Calculated properties

[PET-MAD-S 1.6 (machine-learned potential)] Cu2PdSn [Pmn2_1], point defect Pd_{Cu}⁰ (site 2 of 2), 32-atom supercell, referenced to the pure elements: E_f = -0.67 eV
[r2SCAN+D3(BJ)-ATM] BeGePAs [I2_12_12_1], point defect Be_{As}⁰, 64-atom supercell, referenced to the pure elements (remark: doubtful: it includes the strain energy of another functional's geometry): E_f = 3.10 eV
[TM] TiHf2NbC4 [P2/m], point defect H_{i}⁰, 32-atom supercell, referenced to the pure elements (remark: doubtful: it includes the strain energy of another functional's geometry): E_f = 1.13 eV
[vdW-DF3-opt2] CsRbTe [P4/nmm], point defect Rb_{Cs}⁰, 24-atom supercell, referenced to the pure elements: E_f = 0.09 eV
[r2SCAN+D4] CaCu6As2 [P4/mmm], point defect V_{As}⁰, 36-atom supercell, referenced to the pure elements (remark: doubtful: it includes the strain energy of another functional's geometry): E_f = 1.48 eV
[GGA-PBEsol] monoclinic WP2, point defect V_{P}⁰ (6-fold site), 36-site supercell, μ_W at the W-rich limit: E_f = 1.78 eV
[LDA] In5GaAl2As8 [Pm], point defect V_{In}⁰ (site 3 of 5), 32-atom supercell, referenced to the pure elements (remark: doubtful: it includes the strain energy of another functional's geometry): E_f = 3.62 eV
[HSE] WSTe [Cm], neutral Te-on-S antisite (site 4 of 4), 24-atom cell, from the pure elements (remark: doubtful: it includes the strain energy of another functional's geometry): E_f = 0.98 eV
[vdW-DF-C09] LaPd3In2 [P6_3/mmc], point defect V_{In}⁰, 36-atom supercell, referenced to the pure elements (remark: doubtful: it includes the strain energy of another functional's geometry): E_f = 2.31 eV
[AM05] Ga6PAs4Sb [Pm], point defect V_{Ga}⁰ (next to 2 As, 1 P and 1 Sb), 24-atom supercell, referenced to the pure elements (remark: doubtful: it includes the strain energy of another functional's geometry): E_f = 2.45 eV
[HSE] Si6C5Ge [C222], point defect Ge_{Si}⁰ (3-fold site), 72-atom supercell, referenced to the pure elements (remark: doubtful: it includes the strain energy of another functional's geometry): E_f = 0.94 eV
[r2SCAN-L] Al3BN2P2 [P3m1], neutral H interstitial, 32-atom cell, from the pure elements (remark: doubtful: it includes the strain energy of another functional's geometry): E_f = 0.65 eV
[GGA-PBEsol] Zr2Pd2Ag2InAl [P-4m2], point defect In_{Pd}⁰, 32-atom supercell, referenced to the pure elements: E_f = 1.57 eV
[PET-OMat-S (machine-learned potential)] Ca2Ir3Si [R-3m], neutral Ca vacancy, 24-atom cell, from the pure elements: E_f = 2.69 eV
[HSE] Zr2InS4 [P2/m], neutral S vacancy (site 1 of 2), 28-atom cell, from the pure elements (remark: doubtful: it includes the strain energy of another functional's geometry): E_f = 3.81 eV
[r2SCAN+rVV10] KVS2O8 [C2/m], neutral vanadium self-interstitial, 36-atom supercell, referenced to the pure elements: E_f = 0.57 eV